Task: estimate the DFT-HSE06 result for Al3 In3 N3 P2 Sb1 in Pmm2 (ε_biax = +1% in the (100) plane).
Answer: calculated energy gap 0.00 eV

Task: estimate the N12 result for Fe1 Pd1 Pt4 Sb1 in P4/mmm.
Answer: calculated energy gap 0.00 eV

Q: What does DFT-r2SCAN give for Mo6 Pb1 Sn1 in Pm-3 (under biaxial strain of +1.5% in the (001) plane, other dimensions fixed)?
A: The average DOS within approximately ±0.2 eV of the Fermi level is 0.571 states/eV per atom, the E_strained − E_unstrained is 11.45 meV atom⁻¹ and the direction-averaged in-plane stress σip (positive for tension) is 7.298 GPa.

Q: What does DFT-PBEsol give for Mn1 Sn6 in Cmcm (at 1 gigapascals)?
A: The net magnetization is 0.43 μB per atom.

Q: What does DFT-PBEsol give for Cd1 Cu1 La1 Pd1 in R3m (fixed LaPdCuZn cell)?
A: The average DOS within approximately ±0.2 eV of the Fermi level is 0.566 states/eV per atom and the ⟨vF⟩ is 5.102 10⁵ m/s.

Q: What does MACE-MPA-0 (machine-learned potential) give for C3 Nb2 Ta2 Ti2 in C2/m?
A: The lowest q = 0 optical phonon frequency ν_opt (minus sign if imaginary) is 110.8 cm-1.

Q: What does DFT-HSE06 give for Cd1 Cl6 Cs1 In1 in P312?
A: The calculated energy gap is 5.07 eV.

Task: estimate the r2SCAN+D4 result for C14H8Te2 in P21/c.
Answer: effective mass of electrons 1.80 m_e

Q: What does DFT-r2SCAN give for Co1 Sn2 in I4/mcm (ε_biax = -0.8% in the (100) plane)?
A: The average DOS within approximately ±0.2 eV of the Fermi level is 0.437 states/eV per atom, the E_strained − E_unstrained is 1.854 meV atom⁻¹ and the direction-averaged in-plane stress σip (positive for tension) is -2.107 GPa.

Q: What does rev-vdW-DF2 give for Ge1 Sc4 Se7 in P-3m1 (uniaxial [11-20] strain of +0.75%)?
A: The E_strained − E_unstrained is 0.339 meV atom⁻¹ and the σ_uniaxial (tensile > 0) is 0.635 GPa.

Task: estimate the MS-B86bl result for Sr2ZrIrO6 in C2/m.
Answer: average DOS within approximately ±0.2 eV of the Fermi level 0.390 states/eV per atom, degree of spin polarisation around EF -67.80 % and largest local spin magnetic moment μ_spin 0.621 μ_B

Task: estimate the DFT-PBEsol result for Fe3 Ta2 V1 in R-3m (120° magnetic order).
Answer: cell volume per atom 12.8 Å³ per atom

Task: estimate the DFT (LDA) result for O3 Pb1 Ru1 in P21/m (at 2 gigapascals) (remark: doubtful).
Answer: hole eff. mass (directional harmonic avg.) 1.636 m_e

Q: What does WC give for Ga1 Pt1 Sc2 in P4/mmm?
A: The average DOS within approximately ±0.2 eV of the Fermi level is 0.477 states/eV per atom and the ⟨vF⟩ is 4.763 10⁵ m/s.

Task: estimate the DFT (LDA) result for Ba1 O9 Sr2 Ti3 in P4/mmm (ε_biax = +3% in the (100) plane).
Answer: calculated direct band gap 1.913 eV

Task: estimate the DFT-PBEsol result for ordered Cd0.5Zn0.5PbO2 in Imm2.
Answer: calculated energy gap 1.27 eV